| Crystal | Symmetry | System | Method | Remark | Result |
|---|---|---|---|---|---|
| ordered Cd0.5Zn0.5Se0.25Te0.75 | P3m1 | point defect Sb_Te (site 2 of 3), on 1 of 12 sublattice sites | DFT (LDA) | doubtful: the moment doesn't fit the electron count, so bands are partly filled on this k-mesh | net spin moment of the cell 0.620 μB; largest spin moment on one atom 0.276 μB |
| Mg3Ag3Zn2 | Immm | - | DFT-r2SCAN | - | lattice constant a 3.329 Å; lattice constant b 4.511 Å; lattice constant c 18.22 Å; density 6.399 g/cm³; mean distance to the nearest neighbour 2.743 Å; shortest distance between two atoms 2.681 Å |
| SnGe9Si2 | Cm | point defect V_Ge^{0} (site 5 of 9), 36-site supercell, all Δμ = 0 relative to the elemental phases | r2SCAN+SOC | doubtful: it includes the strain energy of another functional's geometry | formation energy 2.9 eV |
| La3Ga3Al8 | Immm | Pb substituting for Ga (12-fold site), 1 in 9 | DFT-PBEsol | - | density of states within about 0.4 eV of the Fermi level 0.384 states/eV per atom |
| Fe4AlSi3 | P4/mmm | point defect Zn_Al, on 1 of 4 sublattice sites | DFT-r2SCAN | - | substitution energy 1.6 eV |
| TiCo | Cmcm | (001) surface, 6.0 Å film | DFT (LDA) | - | work function 4.4 eV |
| CaMgAuIn (110) surface | Cmc21 | 8.2 Å slab | DFT-HSE06 | - | calculated band gap 0.0 eV |
| Y2FeAl4Ge2 | I4/mmm | point defect V_Y^{0}, 36-site supercell, all Δμ = 0 relative to the elemental phases | PET-OMat-S (machine-learned potential) | - | formation energy 3.3 eV |
| Ta2WMoO11 | R3m | 2D sheet, 1-layer-thick film | HISS | - | electron effective mass 0.62 m_e |
| CaFe2Al3 | Cmcm | neutral Fe vacancy, 24-atom cell | SOGGA | - | density of states within about 0.4 eV of the Fermi level 0.766 states/eV per atom; spin polarisation near the Fermi level -23.79 %; net spin moment of the cell 9.429 μB; largest spin moment on one atom 1.581 μB |
| MgPd6Ga8 (0001) surface | R-3 | 10.3 Å slab | rev-vdW-DF2 | - | work function 4.5 eV |
| ordered WSe0.5Te1.5 | P2/m | 2D sheet, 4-layer slab | r2SCAN+rVV10 | - | calculated band gap 1.0 eV |